Computed values

a-InGaZnO4 at a low density of 5.24 g/cm³, O atom (bonded to 2 Ga and 1 Zn; 2.65 Å from the defect) at an O vacancy (charge 0; the missing O was bonded to 2 Ga and 1 Zn; nearest metals Ga at 1.6 Å, Ga at 1.7 Å, Zn at 2.6 Å, Ga at 3.3 Å and Zn at 3.5 Å) by LAK on r2SCAN geometries (remark: such values missed their lab check; a learned potential made the glass; the sign means little, as η is near 1) => ¹⁷O quadrupolar coupling constant C_Q -4.04 MHz